Calculated properties

r²SCAN+rVV10 predicts that Zr3GeO8(101)/ScPdSb(110) has an interfacial dipole energy of -0.85 eV.

DFT (r2SCAN) predicts that FePtRhTi in I-4m2 has a platinum electric field gradient (V_zz) of 17.3 ×10²¹ V/m² and a η_Q(Pt) of 0.00.